Computed values

## LiF(100), ligand transfer F* + ZrCl4 → Cl* + ZrFCl3, which hands Cl to a top Li atom (originally bonded to 5 F), 1.18 nm² cell
r²SCAN+rVV10 results
bond length of the newly formed Cl–Li bond in the product state: 2.37 Å